Computed values

1. bilayer of MoSiGeN4 (N-Si-N-Mo-N-Ge-N from the bottom) on WSi2N4 in AbBcBbA AbBcBbA stacking, stacking sequence read from the bottom up, capital letters denote anions, lattice-matched by strain: HSE06-D3(BJ) on r2SCAN+rVV10 geometries (remark: not checked against measurements; sensitive to the layer spacing, which this method didn't relax) energy relative to AbBcBbA BcCaCcB stacking 94.28 meV per unit cell
2. bilayer of MoSiGeN4 (N-Si-N-Mo-N-Ge-N from the bottom) on MoSiGeN4 (N-Ge-N-Mo-N-Si-N from the bottom) midway between AbBcBbA BcCaCcB and AbBcBbA CaAbAaC stacking, stacking written from the bottom layer up, anion sites capitalized: DFT-LDA (remark: not checked against measurements) energy relative to AbBcBbA BcCaCcB stacking 11.63 meV per unit cell, interlayer spacing between the facing atomic planes 3.100 Å